Computed values

1. HfSnO4 (Cmmm): the Bethe-Salpeter equation for an X-ray absorption spectrum (on r2SCAN's bands) (remark: at one of O's 2 sites) BSE absorption cross-section at the first O K-edge peak 2.06 Mb